Calculated properties

tetragonal Zn4PdIr2 (I4/mmm), 193Ir Mössbauer spectrum
functional: r²SCAN
Ir Mössbauer ΔE_Q: -3.03 mm/s
electric field gradient V_zz at Ir: -18.9 ×10²¹ V/m²
quadrupole asymmetry parameter for iridium: 0.50

tetragonal In7AuBa2 (P4mm), 197Au Mössbauer spectrum
functional: r²SCAN
Au Mössbauer ΔE_Q: -0.64 mm/s
electric field gradient V_zz at Au: -6.00 ×10²¹ V/m²
quadrupole asymmetry parameter for gold: 0.00